Computed values

RhTlNa2Cl6 in R3, no. 146 by r²SCAN+rVV10 -> enthalpy of formation -1.4 eV per atom
NiCrB in C2/m, no. 12 by r2SCAN -> enthalpy of formation -0.3 eV per atom
AgCs6I5 in C2/m, no. 12 by r²SCAN+rVV10 -> enthalpy of formation -1.4 eV per atom
MnTmGe in Pnma, no. 62 by r2SCAN -> enthalpy of formation -0.7 eV per atom
IrRu2W in Amm2, no. 38 by r2SCAN -> enthalpy of formation -0.2 eV per atom
RuFeY in Imma, no. 74 by r2SCAN -> enthalpy of formation -0.2 eV per atom
RhY5Te4 in I4/mmm, no. 139 by r²SCAN+rVV10 -> enthalpy of formation -1.4 eV per atom
Sc3NiAu2 in P4/mmm by r2SCAN -> enthalpy of formation -0.7 eV per atom
BeNi2Sc2 in C2/c, no. 15 by r2SCAN -> enthalpy of formation -0.4 eV per atom
AmNaO2 in I4_1/amd, no. 141 by r2SCAN -> enthalpy of formation -2.6 eV per atom
Ga3NiCa2 in P6_3/mmc, no. 194 by r2SCAN -> enthalpy of formation -0.5 eV per atom
B4O5F2 in C2/m, no. 12 by r²SCAN+rVV10 -> enthalpy of formation -2.6 eV per atom
AuBrF2 in Pnna, no. 52 by r²SCAN+rVV10 -> enthalpy of formation -0.9 eV per atom
CsRuP2O8 in R-3, no. 148 by r2SCAN -> enthalpy of formation -2.0 eV per atom
InIrLa3 in P2_1/m, no. 11 by r2SCAN -> enthalpy of formation -0.7 eV per atom
UCd2SrO6 in R3, no. 146 by r2SCAN -> enthalpy of formation -2.5 eV per atom